Simulation summary

amorphous HfO2 with 6.7 OH per nm², reaction [C6H6N]* + Hf(MeCp)2Me2 → Me* + [C6H6N]Hf(MeCp)2Me (Hf(MeCp)2Me2 = dimethylbis(methylcyclopentadienyl)hafnium) at a full inhibitor layer of aniline (bound by aniline + OH* → C6H6N* + H2O; 4.2 per nm²), less one molecule per cell,, 1.19 nm² cell, gas at 10 Pa by transition-state theory on ωB97M-V//r²SCAN+rVV10 (remark: not checked against measurements; one patch of a glass that a learned potential made; with estimated vibrations) => Ea for desorption of the gaseous product (Arrhenius, 250 °C) 1.28 eV, log10 k_des (k_des in s⁻¹) for the gaseous product at 250 °C 7.5